Calculated properties

Crystal  Symmetry  Case  Theory  Remark  Result
La-doped monoclinic ZrO2 (P21/c) with La on 6.25% of cation sites and charge-compensating vacancies on 1.56% of O sites  -  polar-phase (001) in-plane lattice, ε∥ = -2%, this phase in its lowest-energy epitaxial orientation, single quasirandom Zr30La2O63 supercell  DFT (PBEsol)  not checked against measurements  energy relative to the polar Pca21 film -15.2 meV per formula unit
amorphous In-Ga-Zn oxide (In:Ga:Zn = 2:1:3)  -  O atom (bonded to 1 In, 1 Ga and 2 Zn; 2.72 Å from the defect) at an O vacancy (charge +2; the missing O was bonded to 3 In and 1 Zn; nearest metals In at 2.2 Å, Zn at 2.4 Å, In at 2.4 Å, In at 2.5 Å and Zn at 2.8 Å)  r2SCAN meta-GGA  such values missed their lab check; a learned potential made the glass; the sign means little, as η is near 1  quadrupole coupling C_Q of ¹⁷O 2.84 MHz; field-gradient asymmetry η 0.98
a rearranged form of bare monoclinic ZrO2(001), after adsorbing 0.9 HCl per nm²  -  1.07 nm² cell  r2SCAN+rVV10  -  mean Bader charge (added Cl bonded to 2 Zr) -0.73 e; mean Cl-Zr bond length (added Cl bonded to 2 Zr) 2.668 Å
nitrided SiO2 on the (0001) and (000-1) faces of 4H-SiC  -  Si atom (bonded to 3 O at 1.61 to 1.63 Å and 1 Si at 2.36 Å; 1.2 Å from the defect's centre; 4.2 Å into the amorphous SiO2 from the interface at the C face (000-1) of 4H-SiC) at an O vacancy (charge 0; 3.4 Å into the amorphous SiO2 from the interface at the C face (000-1) of 4H-SiC) in a stack  HSE06 ΔSCF  atoms' shifts narrowly missed their lab check; one small model of the interface; the frozen core made Si's shifts 12% too large in test molecules  core-level Si 2p binding-energy shift (relative to the same atom without the defect) -0.49 eV
P_Se-substituted γ-InSe (R3m) at an P fraction of 3.12% on the Se site, 5.3×10²⁰ cm⁻³  -  bulk layered, fixed cell of the undoped crystal (r2SCAN+rVV10), periodic neutral dopants, lower-half site (along z) with 3 In nearest neighbors, 3m site, SOC excluded  LAK on r2SCAN+rVV10 geometries  not checked against measurements; another form is close in energy, and other methods may prefer it  Fermi level below the valence band edge (undoped host with as many holes in rigid bands) 0.310 eV; density of states at the Fermi level (undoped host with as many holes in rigid bands) 2.9e+21 per eV per cm³
a-Si3N4 surface model with 4.3 NH2 sites and 4.3 NH sites per nm²  -  etch step (*N)2(*NH)SiF + HF(g) → (*N)(*NH)SiF2 + *NH (HF breaking the Si-N back bond (to *N)), fourfold-coordinated Si, initially 1.61 Å from F and 1.70/1.78/1.82 Å from its N neighbors, 1.78 Å bond dissociates, 1.16 nm² simulation cell  r2SCAN+rVV10  this method missed its lab check on barriers; a higher saddle may lie on the way; a proton is already shared or passed in the adsorbed state; its edge-sharing tetrahedra may be unusually reactive; one patch of a glass that a learned potential made; one site of one small amorphous model; the surface is metastable, as it has a lower form  activation barrier (from the adsorbed state) 1.43 eV
hydroxylated (0001) surface of hexagonal La2O3 with 10.0 OH groups per square nanometer  -  band of the La-O stretch of O bonded to Hf and three La (mixed with the La-O stretch of OH bonded to three La; the lower in wavenumber of 2 such; one mode per cell) at the reacting site after the step O-H* + O-HfCl3* → (O)2HfCl2* + HCl (earlier: HfCl4 binds at O-H and loses Cl as HCl), in-plane cell area of 1.2 nm²  DFT (PBEsol)  such values missed their lab check in r2SCAN+rVV10; one of several forms of this termination; the product may have lower forms; less sure, as it couples to atoms that were held  harmonic wavenumber 297 cm-1
rutile GeO2 (P42/mnm) with Hf on 2.08% of the Ge sites (7.5×10²⁰ cm⁻³)  -  periodic array of neutral dopants, at the undoped r2SCAN lattice, no spin-orbit coupling  TASK on r2SCAN geometries  not checked against measurements  number of free carriers per dopant in the host's bands 0.00
melt-quenched amorphous InGaZnO4 (quench rate 3 K/ps)  -  interstitial H (charge +1)  r2SCAN meta-GGA  not checked against measurements; a learned potential made the glass; with the core hole its sign may differ; some sites include a lasting rearrangement of the glass  scatter (1σ) of the initial-state O 1s binding-energy shift (among 33 sites, each averaged over the O other than a hydroxyl's within 4 Å of the defect, relative to the same atoms without it) 0.07 eV
α-Al2O3  R-3c  C on O's site, net spin 1 μB at charge -1 and 0 μB at charge -2, in a metastable form at charge -2  r2SCAN meta-GGA  -  mass-weighted displacement ΔQ between the charge states (-1/-2) 1.28 amu^½ Å; largest displacement of an atom between the charge states (-1/-2) 0.10 Å
N2O* → NO* + N* on Ru(0001) precovered with 1.3 hfac nm⁻²  -  1.59 nm² cell, hfac: hexafluoroacetylacetonate  r2SCAN+rVV10//rev-vdW-DF2  the same calculation in rev-vdW-DF2 missed its lab check on clean surfaces' barriers; the clean surface's cell may differ in width  energy of the transition state less that on the clean surface, both relative to the gas 0.09 eV
bare Mo(110)  -  C atom (bonded to 3 H and C; one of 6 alike) of intact adsorbed 2,2,6,6-tetramethyl-3,5-heptanedione (enol), coverage 0.65 per nm²  r2SCAN+rVV10  -  shortest bond length C-H 1.09 Å; longest bond length C-H 1.10 Å; bond length C-C 1.53 Å; height above the adsorbate-free surface's top heavy atom 3.6 Å
reaction Co(CO)4* → Co(CO)3* + CO* on the Co/Si termination of CoSi(100) precovered by CH3 at 5.1 per nm²  -  in-plane cell area 1.17 nm²  rev-vdW-DF2  this method missed its lab check on clean surfaces' barriers; a pose with a barely broken bond is lower; an adsorbed state may be short-lived; it may split as it lands; the barrier may be too low, as DFT didn't follow the whole path; no saddle was found on the path  energy of the proposed path's top above the adsorbed reactant 0.04 eV
wurtzite GaN  P63mc  Ca on Ga's site next to a vacancy of Ga, net spin 1 μB at charge +1 and 0 μB at charge 0  HISS  the same atoms are lower as another defect; this method missed its lab check  transition level above valence band (+1/0) 1.38 eV; transition level below conduction band (+1/0) 2.68 eV
non-crystalline Al2SiO5  -  one H2O molecule, at one cell's bottleneck, in a ring of 5 Al, 3 Si and 8 O atoms, centred 1.45 Å from the nearest atom of the undisturbed glass, closest contact H to O 1.65 Å  rev-vdW-DF2 on r2SCAN+rVV10 geometries  not checked against measurements; a learned potential made the glass; bonds of the glass change; for the intact gas, which may also react with the glass; one of the path's saddles is unconfirmed, so the barrier may be too low; a lower path may be missing  barrier to permeation (highest point of the easiest path through the glass, relative to the free gas) 0.97 eV; barrier to diffusion (highest point of the easiest path through the glass, relative to the lowest site) 2.07 eV
pristine Ir(111) slab  -  band of the rock of CH3 bonded to Si (mixed with the antisymmetric Si-C stretch of CH3 bonded to Si; the 2nd highest in wavenumber of 3 such; 2 modes per cell) at the reacting site before the step SiMe3* → SiMe2* + Me* (earlier: SiMe3(NMe2) dissociates at its bond to NMe2), in-plane cell area of 1.0 nm²  rev-vdW-DF2  such values missed their lab check in r2SCAN+rVV10  harmonic wavenumber (intensity-weighted mean) 709 cm-1
polar Pca2₁ Hf0.5Zr0.5O2 with cation-site La and anion-site H fractions of 3.12% and 1.56% respectively  -  zero pressure, one Zr16Hf15LaO63H SQS  HSE06 hybrid DFT  -  mean static permittivity (at fixed strain) 23.0; static permittivity along the long axis a (at fixed strain) 19.9; static permittivity along b (at fixed strain) 24.7; static permittivity along the polar axis c (at fixed strain) 24.3
4H-SiC(0001), with one OH on each top Si atom  -  ordered monolayer of the aminosilane C14H16F17NSi (O-H* + R-SiMe2(NMe2) → O-SiMe2R* + HNMe2, R = 1H,1H,2H,2H-perfluorodecyl), 1-molecule cell, 2.44 molecules/nm²  optB88-vdW on rev-vdW-DF2 geometries  this kind of calculation missed its lab check; on the hexagonally stacked one of this polytype's two terraces; such changes were mostly too negative; the uncoated slab has two close forms, which differ in work function  change in work function on coating (the step in the vacuum level, with no band bending) 0.47 eV
alpha-quartz silica  -  Sn_Si-Ga_Si complex, charge 0, spin 1/2, about C1 symmetry, nucleus: Si with 4 O at 1.60 to 1.62 Å, 4.68 Å from the atom with the most spin  HSE06 hybrid DFT  the isotropic part lacks core polarization  isotropic ²⁹Si hyperfine coupling a 0.65 MHz; axial ²⁹Si hyperfine coupling b (A∥ = a + 2b) -0.11 MHz
a-GaZnO (Ga:Zn = 2:1)  -  O atom (bonded to 1 Ga and 2 Zn; 3.33 Å from the defect) at an O vacancy (charge 0; the missing O was bonded to 2 Ga and 1 Zn; nearest metals Ga at 1.4 Å, Ga at 1.7 Å, Zn at 2.1 Å, Ga at 3.5 Å and Ga at 3.8 Å)  r2SCAN meta-GGA  such values missed their lab check; a learned potential made the glass  quadrupole coupling C_Q of ¹⁷O 5.53 MHz; field-gradient asymmetry η 0.49
wurtzite AlN  P63mc  Sc on Al's site next to Ti on Al's site, in its lowest form at each charge  r2SCAN meta-GGA  not checked against measurements  relaxation volume (charge 0) 11.4 Å³; slope of the formation energy with tensile biaxial strain in the (001) plane (charge 0) -332 meV/%; slope of the formation energy with tensile strain under uniaxial stress along [100] (charge 0, minimum over orientations) -131 meV/%; slope of the formation energy with tensile strain under uniaxial stress along [100] (charge 0, maximum over orientations) -112 meV/%
clean Si(100)-p(2×2) buckled-dimer surface after addition of 8.5 Cl atoms per nm²  -  recoil ejection of Cl from the surface, chlorine at the very top of the slab, attached through 1 Cl–Si bond, recoiling perpendicularly outward, 0 K, 1.18 nm² cell  r2SCAN molecular dynamics  not checked against measurements; may be off, as the trajectory didn't conserve energy well  outward kinetic energy left to the Cl3Si once it has escaped (estimated after a recoil of 4.509 eV) 0.10 eV
iridium monosilicide (IrSi)  Pnma  vacancy-mediated Ca diffusion, at a Si lattice site with a paired Si vacancy, cell axes ordered b < a < c, rich limits bounded by the pure elements or by spontaneously forming vacancies, no competing compounds included  RPBE on r2SCAN geometries  the same calculation in r2SCAN missed its lab check; the whole cell distorts, so it may depend on the cell's size; may not be converged with the cell's size; an upper bound; diffusion in real samples may be far faster  activation energy of diffusion with equilibrium vacancies (Ir-rich) 2.23 eV; activation energy of diffusion with equilibrium vacancies (Si-rich) 3.56 eV
MgF2 (110)  -  reaction Mg(dmae)2* → Mg vacancy + Mg(dmae)2(g) (dmae = 2-dimethylaminoethoxide) at a top Mg atom (originally bonded to 5 F), surface area of 1.58 nm² per cell  HSE06-D3(BJ)//r2SCAN+rVV10  not checked against measurements; a state may be metastable  desorption energy of the etch product 6.26 eV
Ga_As substitutional defect near the Al2O3/In0.5Ga0.5As(001) interface (cation-terminated In0.5Ga0.5As face)  -  depth 5.0 Å into In0.5Ga0.5As from interface 1 (top cation-terminated In0.5Ga0.5As(001)/Al2O3 interface), bonded to 2 Ga and 2 In  HSE06 hybrid DFT  one site in one model; one charge is only metastable; this method missed its lab check  transition level above valence band of In0.5Ga0.5As (-1/-2) 0.76 eV; transition level below conduction band of In0.5Ga0.5As (-1/-2) -0.24 eV; transition level above valence band of amorphous Al2O3 (-1/-2) 3.15 eV; transition level below conduction band of amorphous Al2O3 (-1/-2) 2.29 eV
a-InZnO (In:Zn = 2:1)  -  O atom (bonded to 1 In and 2 Zn at 1.94 to 2.08 Å), defect-free quenched configuration #7  LAK on r2SCAN geometries  such values missed their lab check; a learned potential made the glass  quadrupole coupling C_Q of ¹⁷O 5.93 MHz
the aqueous oxidation of the Si-Ge bond of Si(GeH3)(OH)2-GeH3 (a cluster model of SiGe) by HO2⁻  -  4 further explicit waters, etchant at 1 mol/L, multistep oxidation  ωB97M-V/SMD//B3LYP-D4  this method missed its lab check; the change with temperature is unreliable; ωB97M-V's barriers for Ge and SiGe are far above those from measured etch rates  Gibbs energy barrier at 80 °C (largest rise from the reactants or any minimum reached first) 35.8 kJ/mol; log10 of the Eyring rate per bond in s⁻¹ (80 °C, 1 mol/L of etchant) 7.6
otherwise Cl-covered Ge(001)-2×1  -  reaction SnH4(g) → SnH3* + H* (dissociative adsorption) at the two atoms of one dimer (bare Ge and bare Ge), 2.56 nm² cell  rev-vdW-DF2//r2SCAN+rVV10  r2SCAN+rVV10 missed its lab check on barriers  activation barrier (from the adsorbed state) 0.30 eV; transition-state energy (relative to the separated reactants) -0.49 eV; reverse barrier 1.21 eV
Si-O bond cleavage of Si(OH)F2-OH by aqueous HF together with HCl  -  3 additional explicit water molecules, 1 M preassociated etchant, associative pathway  ωB97M-V/SMD//B3LYP-D4  this method missed its lab check  Gibbs energy of the product complex relative to the separated reactants (25 °C) 0.8 kJ/mol
pristine (110) facet of Ta  -  ordered monolayer of the phosphonic acid C6H7O3P (R-PO(OH)2 → RPO3H* + ½ H2, R = phenyl), 2-molecule cell, 3.72 molecules/nm²  r2SCAN+rVV10 on rev-vdW-DF2 geometries  this kind of calculation missed its lab check; such changes were mostly too negative; a ring has leant over, and binds through its carbons  change in work function on coating -1.14 eV
bare C54-phase TiSi2(001)  -  C atom (in C6H18HfN3; bonded to 3 H and N; C-N 1.47 Å; one of 5 alike) of reacted HfCp(NMe2)3 (split into C6H18HfN3 (on Si and Ti) and C5H5 (on Ti)), surface coverage 0.64 nm⁻²  PBEsol ΔSCF on r2SCAN+rVV10 geometries  its lab check passed, but had no case like this; the thin slab distorts; the surface is metastable, as it has a lower form; other products may be lower  core-level C 1s binding energy (from the Fermi level, calibrated to one measured line) 285.47 eV
amorphous silicon oxycarbide with 9% C and no H (modelled as Si42C10O64)  -  reaction Si-C + CH3OH → Si-OCH3 + H-C of one molecule with one Si-C bond, at one 1.94 Å bond picked for a low transition state, with the attacked Si bonded to 3 O and 1 C, and the leaving C to 4 Si at angles of 106°, 110° and 114° to the bond  rev-vdW-DF2 on r2SCAN+rVV10 geometries  the same calculation in r2SCAN+rVV10 missed its lab check on reaction energies; the glass is a bond-switching model  reaction energy (from the free gas and the empty glass, negative if favourable) -0.94 eV